HSE06 ΔSCF on r²SCAN geometries predicts that an O atom (neighbours Ga at 1.84 Å (which has 4 O), Ga at 1.89 Å (4 O), In at 2.25 Å (4 O), Zn at 2.44 Å (4 O); 2.61 Å from the defect) at an O vacancy holding two H (charge 0; as two H on metals; the missing O was bonded to 2 In and 1 Zn; nearest metals In at 2.1 Å, In at 2.5 Å, Zn at 2.5 Å, Zn at 2.6 Å and Zn at 3.7 Å) in a-InGaZnO4 at a low density of 4.75 g/cm³ (remark: not checked against measurements; a learned potential made the glass) has an O 1s core-level binding energy shift relative to the O average in the defect-free film of 0.02 eV.